Calculations on the (11-20) surface of CaClNSr (space group R3m) (7.5 Å thick) with revTPSS yield an E_vac − E_CBM of 1.40 eV.
With r2SCAN, we obtain for a neutral Al-on-Cu antisite defect in Pt2CuAl6 intermetallic (space group Immm) (pure-element reservoirs, 36-atom supercell) a ΔE_f of 0.73 eV.